LaOBr (001) on top of SnSe (010) (Cmcm) | r2SCAN+rVV10 with HSE06 band edges | valence band offset Ev(LaOBr) − Ev(SnSe): -3.48 eV | conduction band offset Ec(LaOBr) − Ec(SnSe): 1.05 eV
Ru (10-11)/cubic C (100) Schottky contact, coincidence cell 4 | r2SCAN+rVV10 with HSE06 band edges (remark: this method failed a lab check: a barrier's change between two metals on one substrate) | n-type SBH: 4.39 eV | p-type SBH: 0.914 eV
ErIr3B2 (space group P6/mmm, hexagonal) | r2SCAN meta-GGA | G-modulus: 136 GPa | modulus of elasticity: 350 GPa
MnTi3N4 (space group Pm-3m, cubic), partner: MgO(001) | r2SCAN meta-GGA | work of adhesion to the (001) face of MgO calculated with the r²SCAN meta-GGA: 1.98 J m⁻² | W_adh/(2γ_film) on MgO(001) calculated with r²SCAN: 0.78